DFT results

Q: What does HSE give for Cu1 Mg1 P1 (P6_3mc, No. 186)?
A: The computed direct gap E_g,dir is 1.143 eV.

Task: estimate the r²SCAN result for a Mn dopant on a Fe site (Mn_Fe) (site 1 of 3) in Co5 Fe3 (P4mm, No. 99) (sublattice concentration 1/12).
Answer: energy of substitution -0.10 eV

Task: estimate the GGA-PBEsol result for Au1 Mg4 O5 (I4/m, No. 87).
Answer: V/N 10.2 Å³ per atom

Q: What does GGA-PBEsol give for a (0001) film of Mn2Ga2Si (about 10 Å thick (on the ordered crystal's own axes), with Pb for the outermost Ga)?
A: The density of states N(E) averaged over approximately E_F ± 0.2 eV is 0.544 states/eV per atom, the spin polarization near the Fermi level is -0.24 % and the maximum spin magnetic moment on a single atom is 2.017 μ_B.

Q: What does GAM give for Al2 La1 Sc2(100) (P4/mbm, No. 127) (4.3 Å thin film)?
A: The work function Φ is 3.64 eV.

Q: What does vdW-DF2 give for La1 Mg2 Zn3 (P6/mmm, No. 191)?
A: The density of states N(E) averaged over approximately E_F ± 0.4 eV is 0.549 states/eV per atom.

Task: estimate the MS1 result for Al4 La1 Lu3 O12 (Im-3m, No. 229) (remark: doubtful: it includes the strain energy of another functional's geometry).
Answer: ΔE_f -3.28 eV/atom

Task: estimate the GGA-PBEsol result for a (010) surface slab of Fe1 Pd5 (roughly 11 Å in thickness, outermost Pd sites occupied by Pt).
Answer: net magnetization 0.82 μB per atom

Q: What does HSE give for a (010) surface slab of F1 Tl1 (roughly 9 Å in thickness, outermost Tl sites occupied by In)?
A: The conduction band minimum below the vacuum level is 2.92 eV.

Q: What does r²SCAN give for a neutral Bi vacancy (V_Bi) in Bi1 Ir1 Y1 (P31m, No. 157) (27 atoms/cell) (remark: doubtful: the result may have an error that comes from the set-up or the analysis)?
A: The mean outward relaxation of the nearest neighbours around the defect is 0.149 Å.

Task: estimate the PET-MAD-S 1.6 (machine-learned potential) result for a neutral Al vacancy in LiAlSi (F-43m) (48-atom cell, from the pure elements).
Answer: formation enthalpy 2.29 eV

Task: estimate the HSE result for a neutral S self-interstitial (S_i) in Pb6 S1 Se4 Te1 (P1, No. 1) (vs. pure elements, 36 atoms/cell) (remark: doubtful: it includes the strain energy of another functional's geometry).
Answer: formation enthalpy 1.31 eV